Q: What does r2SCAN+rVV10 give for the reaction O-H* + Ru(C6H6)(chd) → O-Ru(chd)(C6H6·H)* (Ru(C6H6)(chd) = (benzene)(1,3-cyclohexadiene)ruthenium) on amorphous SiO₂ with 4.1×10¹⁴ OH/cm² (in-plane cell area 1.45 nm²) (remark: one patch of a glass that a learned potential made; the slab has a lower form)?
A: The H-C distance at the transition state (a bond that the reaction forms) is 1.39 Å, the Ru-O distance at the transition state (a bond that the reaction forms) is 2.26 Å, the O-H distance at the transition state (a bond that the reaction breaks) is 1.24 Å and the lower bound on the transition state's imaginary frequency is 1169 cm-1.

Task: estimate the r2SCAN+rVV10 result for the reaction O-H* + AlMe2Cl → O-AlMeCl* + CH4 (first ligand exchange) on hydroxylated monoclinic HfO2(-111), with 2.3 terminal OH and 2.3 bridging OH per nm² (A_cell = 1.31 nm²).
Answer: H-C distance at the transition state (a bond that the reaction forms) 1.53 Å, Al-O distance at the transition state (a bond that the reaction forms) 1.89 Å, O-H distance at the transition state (a bond that the reaction breaks) 1.14 Å, Al-C distance at the transition state (a bond that the reaction breaks) 2.17 Å and lower bound on the transition state's imaginary frequency 1014 cm-1